We ran HSE06 on r2SCAN geometries on an In atom (bonded to 6 O at 2.07 to 2.62 Å) in a-InGaZnO4 obtained at a quenching rate of 270 K ps⁻¹ (non-defective cell, melt-quench realization 4) (remark: such values missed their lab check, which had only other elements; a learned potential made the glass) and found that its quadrupole coupling C_Q of ¹¹⁵In is 304 MHz.